DFT results

Compound; Symmetry; Functional; Net moment [μB/atom]
Sr2Mg2CuP3; P63/mmc; DFT (r2SCAN); 0.0